Simulation summary

[RPBE at r2SCAN's lattice] InGaZnO4 (space group P2/m), defect pair of a silicon substitutional on gallium and an oxygen self-interstitial, ordered rows of Ga and Zn, defect charge +1, C1 (pseudo-Cs) symmetry: O–O bond length at the defect = 1.448 Å, mean Si–O distance (defect Si to 4 O neighbours) = 1.718 Å
[transition-state theory on rev-vdW-DF2//r2SCAN+rVV10] amorphous Si3N4 surface with 4.3 NH2 nm⁻² and 4.3 NH nm⁻², reaction [CHO2]* + Hf(NMe2)4 → NMe2* + [CHO2]Hf(NMe2)3 (Hf(NMe2)4 = tetrakis(dimethylamido)hafnium) at a full inhibitor layer of HCOOH (bound by HCOOH + NH2* → CHO2* + NH3; 4.3 per nm²), less one molecule per cell,, 1.16 nm² supercell, gas pressure 10 Pa (remark: not checked against measurements; an unconfirmed saddle; its edge-sharing tetrahedra may be unusually reactive; one patch of a glass that a learned potential made; the slab has a lower form; with estimated vibrations): decadic logarithm of the rate coefficient in s⁻¹ for reaction out of the adsorbed state at 250 °C = 2.4
[PBE0-D3(BJ)] the gas-phase reaction GeH3(OtBu) → GeH2(OtBu) + H: bond dissociation enthalpy (BDE) at 298 K = 330.5 kJ mol⁻¹, reaction entropy at 298 K and 1 bar = 119 J/(mol K)
[rev-vdW-DF2] CHC adsorbed on Rh(111) precovered with 4.0 N per nm², 1.01 nm² cell: Bader net charge Q_ads = -0.39 e, adsorption-induced work function change = -0.26 eV, highest adsorbate normal-mode frequency (harmonic approximation) = 3148 cm⁻¹
[LAK ΔSCF on r2SCAN geometries] a-In–Ga–Zn–O with cation ratio In:Ga:Zn = 1:1:4, nearest metal to an H on metal at an O vacancy holding one H (charge +1) (remark: not checked against measurements; a learned potential made the glass; some sites include a lasting rearrangement of the glass): Ga 2p ΔBE spread (1σ over the 5 selected sites that are Ga) = 0.20 eV, Zn 2p ΔBE spread (1σ over the 6 selected sites that are Zn) = 0.17 eV
[PBEsol ΔSCF on r2SCAN+rVV10 geometries] clean (110)-oriented NiAl surface, surface Al atom (bonded to 6 Ni and 2 Al, and to N of the adsorbate; 0.2 Å above the adsorbate-free surface's top heavy atom) beside intact adsorbed NH3, surface coverage 1.08 nm⁻² (remark: its lab check passed, but had no case like this; its calibration, in a metal, may not carry over): aluminum 2p3/2 electron binding energy below the Fermi level after calibration against a single experimental peak = 72.82 eV
[HSE06-D3//r2SCAN+rVV10] WOCl4-adsorbed hydroxylated anatase TiO2 (001) surface, 4.7 terminal OH groups/nm², undissociated, 0.78 molecules/nm² (remark: not checked against measurements; the real surface's reconstruction is left out): adsorption energy, negative when adsorption is favourable = -1.24 eV
[PBEsol on r2SCAN+rVV10 geometries] rutile TiO2 supercell (8 formula units) with 1 Bi and 1 Ta substituting for Ti atoms, energetically most favorable arrangement found, stress-free monoclinic cell (Cm), referred to ideal rutile axes with a ≤ b (remark: not checked against measurements): avg. Bi Born effective charge (BEC, aa component) = 4.89 e, site-averaged b-axis Born effective charge of bismuth = 4.90 e, site-averaged BEC of Bi along c = 6.04 e, avg. Ti Born effective charge (BEC, aa component) = 5.72 e, site-averaged b-axis Born effective charge of titanium = 5.72 e, site-averaged BEC of Ti along c = 6.72 e